First-principles data

PBEsol run on clean Ir(111), band of the bend of CH bonded to two C and Co (mixed with the C-C stretch of CH bonded to two C and Co; the highest in wavenumber of 6 such; 2 modes per cell) at the reacting site after the step CoCp(CO)2 → Co(C5H5)(CO)* + CO*, 1.0 nm² cell (remark: not checked against measurements; the product may have lower forms) finished: surface-normal component of the infrared intensity per cell = 0.5 km/mol
rev-vdW-DF2 run on pristine amorphous InGaZnO4, band of the antisymmetric C-H stretch of CH3 bonded to two Zn (the lower in wavenumber of 2 such; one mode per cell) at the reacting site after the step AlMe2* → AlMe* + Me* (earlier: AlMe3 monomer dissociates at its bond to Me), 1.2 nm² cell (remark: not checked against measurements; one small patch, and a learned potential made the glass; the product may have lower forms) finished: surface-normal component of the infrared intensity per cell = 0.3 km/mol
PBEsol run on H/Si(100)-(2×1) at 1 ML coverage (one H on each dimerized Si), band of the C-C stretch of CH3 bonded to C (mixed with the rock of CH3 bonded to C; skeletal bend at C bonded to three C and N; the highest in wavenumber of 3 such; 4 modes per cell) at the reacting site after the step Si-H* + Mo(NtBu)2(NMe2)2 → Si-Mo(NtBu)2(NMe2)* + HNMe2, 1.2 nm² cell (remark: not checked against measurements; the product may have lower forms; rough, from few k-points) finished: sum of the two in-plane components of the infrared intensity per cell = 200 km/mol
rev-vdW-DF2 run on hydroxylated (0001) surface of α-Al2O3 at a bridging OH coverage of 15.3 nm⁻², band of the Hf-O stretch of O bonded to two Al and Hf (mixed with the Al-O stretch of O bonded to two Al and Hf; one mode per cell) at the reacting site after the step O-H* + HfI4 → O-HfI3* + HI, 1.4 nm² cell (remark: not checked against measurements; the product may have lower forms) finished: surface-normal component of the infrared intensity per cell = 120 km/mol
r2SCAN+rVV10 run on alpha-cristobalite SiO2 (101) surface carrying 4.9 × 10¹⁴ single silanols/cm², band of the C-H stretch of CH bonded to two C and Ru (4 modes per cell) at the reacting site before the step O-Ru(EtCp)* + N2H4 → O-Ru(NHNH2)* + EtCpH (earlier: Ru(EtCp)(dmpd) binds at O-H and loses dmpd as Hdmpd; dmpd = 2,4-dimethylpentadienyl), 1.6 nm² cell (remark: not checked against measurements) finished: surface-normal component of the infrared intensity per cell = 3.0 km/mol
rev-vdW-DF2 run on Ru(0001) with 0.25 ML of O in hcp hollows, (2×2), band of the bend of CH bonded to two C and Pt (mixed with the C-C stretch of CH bonded to two C and Pt; the 3rd highest in wavenumber of 5 such; 3 modes per cell) at the reacting site after the step Pt(MeCp)Me3 → C9H15Pt* + H* (Pt(MeCp)Me3 dissociates at a C-H bond of the ring's methyl), 1.0 nm² cell (remark: not checked against measurements; the product may have lower forms) finished: surface-normal component of the infrared intensity per cell = 15 km/mol
rev-vdW-DF2 run on clean Cu(110), band of the rock of CH3 bonded to N (mixed with the antisymmetric N-C stretch of CH3 bonded to N; the 4th highest in wavenumber of 4 such; one mode per cell) at the reacting site after the step SiMe3(NMe2) → SiMe3* + NMe2*, 1.1 nm² cell (remark: not checked against measurements; the product may have lower forms) finished: surface-normal component of the infrared intensity per cell = 0.0 km/mol
PBEsol run on β-Si3N4(0001) with 6.0 NH2 and 6.0 NH per nm², band of the rock of NH2 bonded to Hf (one mode per cell) at the reacting site after the step N-HfCl(NH2)2* + NH3 → N-Hf(NH2)3* + HCl (earlier: HfCl4 binds at N-H and loses Cl as HCl, then NH3 replaces the grafted group's Cl with NH2, releasing HCl (twice)), 1.5 nm² cell (remark: not checked against measurements; the product may have lower forms; less sure, as it couples to atoms that were held) finished: surface-normal component of the infrared intensity per cell = 16 km/mol
rev-vdW-DF2 run on clean Mo(110), band of the skeletal bend at CH bonded to two C and two Mo (the lower in wavenumber of 2 such; 2 modes per cell) at the reacting site before the step C5H5* + H* → CpH (earlier: CpH dissociates at a bond to H), 1.1 nm² cell (remark: not checked against measurements) finished: surface-normal component of the infrared intensity per cell = 0.0 km/mol
r2SCAN+rVV10 run on bare Rh(111), band of the Rh-N stretch of NH2 bonded to N and Rh (mixed with the skeletal bend at NH bonded to N and two Rh; one mode per cell) at the reacting site after the step N2H4 → NHNH2* + H* (N2H4 dissociates at a bond to H), 1.0 nm² cell (remark: not checked against measurements; the product may have lower forms) finished: surface-normal component of the infrared intensity per cell = 0.1 km/mol
PBEsol run on H-saturated Si0.5Ge0.5(100)-(2×1) with one H per dimerized surface atom, band of the antisymmetric Hf-N stretch of N bonded to two C and Hf (mixed with the rock of CH3 bonded to N; symmetric N-C stretch of CH3 bonded to N; 2 modes per cell) at the reacting site after the step Si-H* + Hf(NMe2)4 → Si-Hf(NMe2)3* + HNMe2, 1.2 nm² cell (remark: not checked against measurements; one random arrangement of the alloy; the product may have lower forms; rough, from few k-points) finished: sum of the two in-plane components of the infrared intensity per cell = 80 km/mol
PBEsol run on bare monoclinic ZrO2(-111), band of the C-H stretch of CH3 bonded to N (the lower in wavenumber of 2 such; one mode per cell) at the reacting site after the step SiMe3(NMe2) → SiMe3* + NMe2*, 1.3 nm² cell (remark: not checked against measurements; the product may have lower forms) finished: surface-normal component of the infrared intensity per cell = 9.4 km/mol
r2SCAN+rVV10 run on H/Si0.25Ge0.75(001)-(2×1) (covered except at the reacting site), band of the antisymmetric deformation of SiH3 bonded to Si (4 modes per cell) at the reacting site after the step Si2H6(g) → SiH3* + SiH3* (at the two atoms of one dimer (bare Si and bare Si)), 2.5 nm² cell (remark: not checked against measurements; the product may have lower forms) finished: surface-normal component of the infrared intensity per cell = 4.5 km/mol
r2SCAN+rVV10 run on mixed adlayer of H2S, SH and H on sphalerite-structure ZnS(110), formed by adsorbing one molecule per top-layer Zn and dissociating a third of the molecules, band of the rock of SH2 bonded to Zn (mixed with the wag of SH2 bonded to Zn; the higher in wavenumber of 2 such; one mode per cell) at the reacting site after the step S-H* + HfCl4 → S-HfCl3* + HCl, 1.2 nm² cell (remark: not checked against measurements; the product may have lower forms) finished: surface-normal component of the infrared intensity per cell = 0.0 km/mol